[r²SCAN with half a core hole] low-density a-InGaZnO4 (ρ = 4.75 g/cm³), O atom (neighbours Ga at 2.01 Å (which has 4 O), Zn at 2.05 Å (4 O), Zn at 2.06 Å (4 O), In at 2.23 Å (6 O); 2.28 Å from the defect) at an O vacancy (charge +2; the missing O was bonded to 2 Ga and 2 Zn; nearest metals Ga at 1.7 Å, Zn at 2.1 Å, Ga at 2.5 Å, Zn at 2.7 Å and Ga at 3.1 Å) (remark: such values missed their lab check; a learned potential made the glass; includes a lasting rearrangement of the glass): defect-induced shift of the same atom's O K-edge onset = 0.45 eV, O K-edge XANES centroid shift (same atom, with defect minus without) = -0.48 eV